DFT results

- orthorhombic In1 Pt1 Sr1 in Pnma: r2SCAN+rVV10 volume 24.1 Å³ per atom
- orthorhombic Ga6 Mn2 Zr3 in Pmmn: r2SCAN largest atomic moment 3.49 μB, magnetisation 0.00 T, size of the spin polarisation at Fermi level 0.00 %, lead of parallel spins over the best other order -28 meV per magnetic atom
- monoclinic Ca3 Mo1 O6 in P2$_1$/c: r2SCAN formation energy -2.95 eV per atom
- monoclinic Cl1 F71 In12 P12 in Cm: r2SCAN volume 15.2 Å³ per atom
- LaPS in Pnma: HSE06 volume 23.0 Å³ per atom
- CsAsTeO6 in P312, (10-11) surface: r2SCAN surface energy 0.53 J/m²
- Heusler Co$_2$MnGa in Fm$\bar{3}$m, (1 0 0)-oriented surface: r2SCAN surface energy 2.04 J/m²
- Ag6In in R-3, (10-10) surface: RPBE (remark: relaxed again to a volume 8% larger than its try's) adsorption energy of H by RPBE 0.32 eV
- monoclinic Ir1 Mn3 Sc2 in C2/m: r2SCAN (remark: 31% if the elements aren't told apart) share of the equilibrium shape on its main form of face 19 %
- tetragonal Ge1 Te4 Zn2 in I$\bar{4}$2m: r2SCAN formation energy -0.33 eV per atom
- enargite-type copper thiophosphate: r2SCAN bulk modulus 88 GPa
- tetragonal ordered InSb$_{0.5}$P$_{0.5}$ in P$\bar{4}$m2: HSE06+D3 volume 28.8 Å³ per atom
- L12 CrPt3 in Pm-3m: r2SCAN formation energy -0.34 eV per atom
- CaAcAl in P63/mmc: r2SCAN bulk modulus 36 GPa
- orthorhombic B1 S3 Sc4 in Cmmm: r2SCAN volume 17.2 Å³ per atom
- cubic Al3 Mn1 Ni4 in Im$\bar{3}$m: r2SCAN formation energy -0.57 eV per atom